Simulation summary

| Compound | Symmetry | Case | Theory | Remark | Magnetic moment [μB per atom] |
|---|---|---|---|---|---|
| VSi5C5Sn | Cm | - | DFT-PBE | - | 0.04 |
| FeMn2CSn | P4/mmm | at 4 GPa | DFT-PBEsol | - | 0.62 |
| Mo2NbO10V | P4mm, tetragonal | - | optB88-vdW | - | 0.01 |
| Ba4Co6O16Se | Fmm2, orthorhombic | - | PBE+U | - | 0.00 |
| Co3Mn2S2 | R-3m | -4.5% biaxial strain in the (0001) plane | DFT-PBEsol | - | 1.01 |
| Cl2Cu3O4Sr2 | I4/mmm, tetragonal | - | PW91 | doubtful | 0.00 |
| BiCrMnO6 | P4_2nm, tetragonal | - | DFT-r2SCAN | - | 0.00 |
| Li2Ni3TaO8 | R-3m | - | PBE+U | - | 0.21 |
| tetragonal rutile O2V | - | sheared by +1.5% between the [001] and [110] axes | DFT-PBE | - | 0.33 |
| Ni5Y | P6/mmm, hexagonal | - | DFT-PBEsol | - | 0.23 |
| C14 Laves phase Fe2Ti | P6_3/mmc, hexagonal | - | LAK | doubtful | 1.13 |
| Br8Cl2Eu5 | P4/n, tetragonal | - | PBE+U | - | 2.33 |
| CdMn2ZnS4 | Pm | - | DFT-PBEsol | not the ground state | 1.25 |
| NbO4V | Cmmm, orthorhombic | (010) in-plane biaxial strain of +2% | PBE+rVV10L | - | 0.31 |
| CFeO2Sr | P4/mmm, tetragonal | uniaxially strained by -0.75% along [001] | DFT-PBE | - | 0.34 |
| FeZn | Pm-3m | - | optB86b-vdW | - | 0.98 |